Q: What does PBEsol give for neutral V_Ge in Hg₃Cs₂Ge₂S₈ (P1̄) (30-atom cell, chemical potentials of the pure elements)?
A: The E_form is 2.6 eV.

Task: estimate the LDA result for neutral Hf_Nb in NbHfTe₄ (P3̄m1) (24-atom cell, chemical potentials of the pure elements) (remark: doubtful: it includes the strain energy of another functional's geometry).
Answer: E_form -1.3 eV

Q: What does LDA give for neutral V_Zr in Cu₂TiZrSi₄ (P4mm) (32-atom cell, chemical potentials of the pure elements) (remark: doubtful: it includes the strain energy of another functional's geometry)?
A: The E_form is 4.9 eV.

Task: estimate the LDA result for neutral V_Bi (site 1 of 2) in ZrBi₂CaO₆ (R3) (30-atom cell, chemical potentials of the pure elements) (remark: doubtful: it includes the strain energy of another functional's geometry).
Answer: E_form 5.4 eV

Task: estimate the r²SCAN+D3(BJ) result for a neutral S-on-Te antisite in Hf3S3Se2Te (P3m1) (36-atom cell, from the pure elements).
Answer: E_form -1.4 eV

Q: What does r2SCAN give for neutral Oᵢ in Al₃InSc₃N₇ (Cm) (42-atom cell, chemical potentials of the pure elements)?
A: The E_form is 0.1 eV.

Task: estimate the HSE06 result for neutral V_N (next to 1 Al, 3 In and 2 Sc) in AlInScN₃ (P2/m) (48-atom cell, chemical potentials of the pure elements) (remark: doubtful: it includes the strain energy of another functional's geometry).
Answer: E_form 2.9 eV

Q: What does HSE06 give for neutral V_Te (site 3 of 5) in Sn₃Pb₄Se₂Te₅ (Cm) (42-atom cell, chemical potentials of the pure elements) (remark: doubtful: it includes the strain energy of another functional's geometry)?
A: The E_form is 2.2 eV.

Q: What does r2SCAN give for neutral V_Mg (site 3 of 3) in Zn₃Mg₃S₄Te₂ (P3m1) (36-atom cell, chemical potentials of the pure elements)?
A: The E_form is 2.8 eV.

Q: What does AM05 give for a neutral H interstitial in BaNi4Ga6 (P-6m2) (33-atom cell, from the pure elements) (remark: doubtful: it includes the strain energy of another functional's geometry)?
A: The E_form is 0.0 eV.

Q: What does r2SCAN give for neutral V_In (site 2 of 2) in AlGaInSb₃ (P3m1) (36-atom cell, chemical potentials of the pure elements) (remark: doubtful)?
A: The E_form is 2.3 eV.

Task: estimate the PBEsol result for neutral W_Mo in MoW₆Ta (P4/mmm) (32-atom cell, chemical potentials of the pure elements).
Answer: E_form 0.0 eV